An O-on-C substitution adjacent to a Si vacancy (O_C–V_Si) in 3C-SiC [F-43m, No. 216] (3C polytype, charge -1, spin 1/2, about Cs symmetry, nucleus: C with 3 Si at 1.78 to 1.80 Å, 3.31 Å from the atom with the most spin, mean of 2 alike) was studied in PBEsol on HSE06 geometries (remark: not a gapped ground state in this method), where its isotropic HFCC for ¹³C equals 59.7 MHz, its anisotropic ¹³C HFC A_aniso (A∥ = A_iso + 2A_aniso) equals 19.4 MHz and its integrated spin magnetization in the atom's Voronoi volume equals 0.232 electrons.